Calculated properties

PET-OMat-S (machine-learned potential) run on ordered W0.5Mo0.5 [Cmmm] finished: volume per atom = 16 Å³/atom
revPBE run on scandium aluminate [R3c] (remark: doubtful: it includes the strain energy of another functional's geometry) finished: E_form = -3.0 eV atom⁻¹
PET-OMat-S (machine-learned potential) run on cubic Laves phase ZrNi2 (remark: without LO-TO splitting) finished: ω_max(Γ) = 329 cm^-1
LDA run on MgZn3O4 [P3m1], -1.6% uniaxial strain along [1-100] finished: lattice parameter a = 3.181 Å, c lattice constant = 10.29 Å, theoretical density = 5.177 g/cc, average nearest-neighbor distance ⟨dNN⟩ = 1.947 Å, minimum first-shell distance around O = 1.936 Å, longest O–neighbour distance in the first coordination sphere = 1.961 Å
mBJ run on LiMg14BiO16 (lithium magnesium bismuth oxide) [P4/mmm] finished: calculated direct gap Eg,dir = 3.308 eV
rVV10 run on β-iron selenide [P4/nmm] (remark: not the ground state; doubtful) finished: E_form = -0.2 eV atom⁻¹; vs observed: formation enthalpy -75.3 kJ/mol (298 K)
PBEsol run on Ge2TiSnO6 [P4mm] finished: conduction-band effective mass = 0.48 m0
HSE06@PBE run on Ag2CO3 [C2/m], at 5 GPa finished: calculated band gap = 1.8 eV; vs observed: Ag2CO3 (monoclinic, P21/m) at ambient pressure: band gap 2.5 eV
PET-OMat-S (machine-learned potential) run on ordered Ga0.2Sc0.8N [R-3m] finished: E_form = -1.6 eV atom⁻¹
PET-OMAD-S (machine-learned potential) run on LiCaSn [P63/mmc] (remark: without LO-TO splitting) finished: ω_max(Γ) = 278 cm^-1
PBEsol run on PdSb4 (palladium antimonide) [Ccce] finished: near-Fermi-level density of states (DOS, window half-width ≈ 0.2 eV) = 0.602 states/eV per atom
RPBE run on LuVS4 (lutetium vanadium sulfide) [I41/amd] finished: conduction-band effective mass = 0.57 m0
SevenNet-0 (machine-learned potential) run on Pb2TiRuO6 [I4/m], -0.8% uniaxial strain along [001] finished: volume per atom = 13 Å³/atom
GW (G₀W₀@PBE) run on ordered Al0.75In0.25P [P-43m], biaxially strained by +1% in the (001) plane finished: calculated direct gap Eg,dir = 2.181 eV
PBEsol run on TiVO4 (titanium vanadium oxide) [P21/m], uniaxial [010] strain of -3% finished: volume per atom = 16 Å³/atom
PBE run on Dy2CrC2 (dysprosium chromium carbide) [P42/mnm] finished: lattice parameter a = 5.543 Å, c lattice constant = 9.801 Å